Computed values

Within PBEsol, Sc3GeN (101) [#127] (3.5 Å thick film) is found to have a surface energy per unit area of 1.7 J m-2.

Ga3Ti2 [#83] was studied in BEEF-vdW, where its density of states within about 0.2 eV of the Fermi energy equals 0.550 states/eV per atom.

Within HSE06, neutral Au_Sn (site 3 of 3) in Sn5Cu6Au [#187] (36-atom simulation cell) is found to have a density of states within about 0.4 eV of the Fermi energy of 0.305 states/eV per atom.

Al_Nb (6-fold site) in Nb3B2 [#127] (sublattice concentration 1/18) was studied in r²SCAN, where its length of lattice vector a equals 6.198 angstrom, its c-axis length equals 3.292 angstrom, its ⟨d⟩ from the doped site to its 6 NNs equals 2.492 angstrom and its relative change in volume per atom equals -0.363 %.

Within r²SCAN, Mg9InSn2 [P4/mmm] is found to have a length of lattice vector a of 4.448 angstrom and a c-axis length of 13.44 angstrom.

A (100) film of MgHfBi (about 11 Å thick ({110} on the underlying tetragonal axes), with Al for the outermost Mg) was studied in PBEsol, where its density of states within about 0.2 eV of the Fermi energy equals 0.486 states/eV per atom.

Within HSEsol, NbZr4N4 (100) [#87] (3.5 Å thick film) is found to have a density of states within about 0.2 eV of the Fermi energy of 0.554 states/eV per atom.

Neutral Al_Zr (next to 8 In and 4 Zr) in AlIn2Zr3 [#123] (24-atom simulation cell) was studied in r²SCAN+SOC, where its density of states within about 0.4 eV of the Fermi energy equals 0.555 states/eV per atom.